First-principles data

[HSE06] O vacancy decorated with NH near the interface of amorphous HfO2 on amorphous In2O3, 5.4 Å into the amorphous HfO2 from interface 1 (remark: one site in one model; a metastable level; the passivant doesn't stay bonded at the defect; includes a wider rearrangement of the stack; an unsure charge correction; its depth differs with its charge; this method missed its lab check): transition level above valence band of amorphous In2O3 (+5/+4) = 1.11 eV